La3Al3Sn2 [Cmcm] | DFT (r2SCAN) | N(E<sub>F</sub>) with SOC: 0.53 per eV per atom
Ce<sub>2</sub>ZrSe<sub>5</sub> [No. 62] | DFT (r2SCAN) | average Bader volume per Ce atom: 20.5 Å³ | average Bader volume per Zr atom: 13.7 Å³ | average Bader volume per Se atom: 28.9 Å³
LaRh<sub>2</sub>Ga [No. 166] | DFT (r2SCAN) | NN Rh–Ga separation: 2.55 Å | NN La–Rh separation: 3.09 Å
BaPt<sub>2</sub>As<sub>2</sub> [No. 11] | DFT (r2SCAN) | V<sub>zz</sub>(Ba): -3.07 ×10²¹ V/m² | Ba quadrupolar asymmetry parameter η<sub>Q</sub>: 0.20 | absolute value of eQV_zz/h at the barium nucleus: 17.5 MHz | position of the highest-frequency peak in the barium NQR spectrum: 8.83 MHz